First-principles data

wurtzite AlN, (10-10) facet, 16.2 Å film / HSE06@PBE / calculated band gap Eg: 4.06 eV [experiment: bulk AlN (adamantine, P63mc): band gap = 6.2 eV (300 K)]
Pb2ZrTiO6 (P4/mmm) / mBJ / calculated band gap Eg: 3.03 eV
rhombohedral graphite (C) / PBE (remark: doubtful: the gap is so narrow that the bands may be crossed or inverted) / calculated band gap Eg: 0.03 eV [experiment: C (diamond, Fd-3m): band gap = 5.5 eV (298 K)]
TiAl₂ (Cmcm), (0 0 1) facet, 9.4 Å film / r²SCAN / calculated band gap Eg: 0.00 eV
MgZnSSe (P3m1) / HSE06@PBE / calculated band gap Eg: 2.93 eV
beta-Si₃N₄, (0001) facet, 5.8 Å film / HSE06@PBE / calculated band gap Eg: 3.72 eV [experiment: bulk Si3N4 (amorphous): band gap = 5.0 eV (298 K)]
MgIn₂Se₄ (R-3m) / r2SCAN+D4 / calculated band gap Eg: 0.87 eV
ZnTe (F-43m), (1 1 0) facet, 8.7 Å film / PBE0@PBE / calculated band gap Eg: 3.26 eV [experiment: bulk ZnTe (cubic, F-43m): band gap = 2.25 eV (300 K)]
SnGeSi₂O₈ (P1) / GW (G₀W₀@PBE) / calculated band gap Eg: 5.85 eV
InAlPSb (R3m), (11-20) surface, 8.4 Å film / PBEsol / calculated band gap Eg: 0.87 eV
HfTaSSe3 (Cm), sheet, 1 layer / vdW-DF / calculated band gap Eg: 0.00 eV
Mg3STe2 (P3m1), (11-20) surface, 8.7 Å film / r²SCAN / calculated band gap Eg: 3.04 eV